First-principles data

[DFT-HSE06] GaTiSnCl6 (C2, no. 5): calculated band gap Eg = 2.4 eV
[DFT-HSE06] Cs2PaBr6 (Fm-3m, no. 225): calculated band gap Eg = 3.3 eV
[DFT-HSE06] K4GeO4 (P-1): calculated band gap Eg = 4.5 eV
[DFT-HSE06] KHo(SO4)2·H2O (P21/c, no. 14) (remark: 4f levels left out): calculated band gap Eg = 7.6 eV
[DFT-HSE06] C12H9BrClN3O3 (Cc): calculated band gap Eg = 3.4 eV
[DFT-HSE06] Ra2PbCeO6 (R-3, no. 148): calculated band gap Eg = 3.7 eV
[DFT-HSE06] Tl3Ca2UTe6 (C2/m): calculated band gap Eg = 0.6 eV
[r²SCAN+U+rVV10] Ti3SeBr4Cl3 (P3): calculated band gap Eg = 1.4 eV
[DFT-HSE06] Ce3Al4Si6 (P-3m1, no. 164): calculated band gap Eg = 0.0 eV
[DFT-HSE06] Bi2Te2BrCl (P3m1, no. 156): calculated band gap Eg = 1.7 eV
[DFT-r2SCAN] Tl3RhO6 (R-3, no. 148): calculated band gap Eg = 0.0 eV
[DFT-HSE06] C22H26Br2N2O2 (P-1): calculated band gap Eg = 3.6 eV
[r²SCAN+U] LiAgPuF6 (P-31c): calculated band gap Eg = 1.4 eV
[DFT-HSE06] Na2MnFeO4 (P2/m): calculated band gap Eg = 1.8 eV
[DFT-HSE06] Mn5(SO3)2(SO4)(OH)4·2H2O (P21/m, no. 11): calculated band gap Eg = 4.8 eV
[r²SCAN+rVV10] C19H10AuClF4NPS (P-1, no. 2): calculated band gap Eg = 3.2 eV